Calculated properties

Compound & Symmetry & Case & Functional & Remark & Result \\
\hline
amorphous SiO₂ with 4.1×10¹⁴ OH/cm² & - & reaction O-[C4H12NSi]* + Hf(NMe2)4 → O-Hf(NMe2)3* + [C4H12NSi]NMe2 (Hf(NMe2)4 = tetrakis(dimethylamido)hafnium) at a full inhibitor layer of bis(dimethylamino)dimethylsilane (bound by SiMe2(NMe2)2 + H* → SiC4H12N* + C2H7N; 2.1 per nm²), less one molecule per cell,, 1.45 nm² cell & optB88-vdW//r²SCAN+rVV10 & not checked against measurements; one patch of a glass that a learned potential made; the reference layer relaxed to a lower form; the slab has a lower form & ETS − E(separated reactants) 0.47 eV; transition-state energy relative to the adsorbed state 1.59 eV; ΔE_rxn (separated reactants → adsorbed products) -1.12 eV; ΔE_rxn (separated reactants → separated products) -0.42 eV \\
Al(CH3)3 adsorbed on Al-terminated RuAl(100) precovered with 22.3 Ru per nm² & - & 1.07 nm² cell & rev-vdW-DF2 & the program warned about an electronic state; an adsorbed state may be short-lived; it may split as it lands; the layer is metastable & smallest bond length between Al of the adsorbate and Ru of the surface 2.48 Å; smallest bond length between C of the adsorbate and Ru of the surface 2.15 Å; max. Al-C bond length (adsorbate) 2.43 Å \\
otherwise H-covered Si(001)-2×1 with rebonded SB steps & - & reaction SiH2Cl* + H* → SiH2* + HCl(g) (elimination from an adsorbed fragment; the group's Cl leaves with the other site's H, and its Si atom bonds to that site) at two neighbouring rebonded atoms at a step's foot (Si-SiH2Cl and Si-H), 4.73 nm² cell & rev-vdW-DF2//r²SCAN+rVV10 & not checked against measurements & reaction energy with products at infinite separation 1.93 eV; ΔE_rxn (adsorbed products, before desorption) 1.73 eV; E_des of the gaseous product 0.20 eV \\
Al₂O₃(0001) (α phase, bare surface) & - & etch step CHF3(g) → CF2 (near the surface, with no covalent bond to it) + F (on 1 Al) + H (on 1 O) (CHF3 breaking its C-F bond), 1.37 nm² cell & HSE06-D3(BJ)//r²SCAN+rVV10 & not checked against measurements & intrinsic barrier from the adsorbed state 0.69 eV; transition-state energy vs. reactants at infinite separation -0.05 eV; backward reaction barrier 0.08 eV \\
association complex formed by Al(CH₃)₂Cl and Zn(C₂H₅)₂ in the gas phase before they exchange ligands to yield Al(C₂H₅)(CH₃)Cl and Zn(C₂H₅)(CH₃) & - & singlet & ωB97X-D3(BJ) & - & Zn–C distance (bond formed in the reaction) 2.92 Å; Mayer bond order (MBO) of the Zn–C bond created during the reaction 0.04 \\
bare Ru(0001) & - & O atom (in C4CrO4; bonded to C; one of 2 alike) of reacted Cr(CO)6 (split into C4CrO4 (on Ru) and 2 × CO (on Ru)), coverage 0.99 per nm² & r²SCAN ΔSCF on r²SCAN+rVV10 geometries & not checked against measurements; other products may be lower & initial-state component of the O 1s binding energy shift with respect to O bound to C in gaseous Cr(CO)₆, vacuum-referenced by adding the adsorbate-free surface's work function -0.78 eV \\
MgO & Fm-3m, #225 & Ag atom occupying a Mg lattice site (Ag(Mg)), charge -1, no free-carrier scattering, 1e20 defects/cm³ & PBEsol (partly with r²SCAN force constants) + T-matrix and Boltzmann transport & the same calculation in r2SCAN missed its lab check on dopants that give free carriers & average phonon-defect relaxation rate 1/τ at 2 THz, mass mismatch only 1.8 ns⁻¹; average phonon-defect relaxation rate 1/τ at 3 THz, mass mismatch only 22 ns⁻¹; average phonon-defect relaxation rate 1/τ at 4 THz, mass mismatch only 280 ns⁻¹; average phonon-defect relaxation rate 1/τ at 6 THz, mass mismatch only 72 ns⁻¹; average phonon-defect relaxation rate 1/τ at 8 THz, mass mismatch only 27 ns⁻¹; average phonon-defect relaxation rate 1/τ at 12 THz, mass mismatch only 19 ns⁻¹ \\
baddeleyite-type HfO₂ & - & pair made of a H interstitial and a N atom occupying an O lattice site (Hᵢ–N(O)), charge 0, on the O site with 3 Hf at 2.04 to 2.14 Å & r2SCAN meta-GGA & such values missed their lab check & initial-state O 1s BE shift vs. pristine bulk (one atom, 3.2 Å from defect center) 0.02 eV; initial-state O 1s BE shift vs. pristine bulk (one atom, 3.3 Å from defect center) 0.06 eV; initial-state O 1s BE shift vs. pristine bulk (one atom, 3.5 Å from defect center) 0.07 eV \\